DFT results

We ran r²SCAN+rVV10 on rescaled r²SCAN geometries on Br at an interstitial site in trigonal Ta2N (space group P-31m, No. 162) (p(HBr) = p(H2) = 1 bar, assuming no compound formation) (remark: not checked against measurements; the lowest interstitial has a host atom off its site, which may take a high barrier to reach; in the undisturbed crystal it would dissolve less, bind to vacancies more strongly and perhaps move faster; the small cell strains the interstitial, raising its energy) and found that its log₁₀ ceq (dissolved Br atoms per host atom, T = 100 °C) is -113.5, its log₁₀ ceq (dissolved Br atoms per host atom, T = 400 °C) is -65.3 and its log₁₀ ceq (dissolved Br atoms per host atom, T = 800 °C) is -42.9.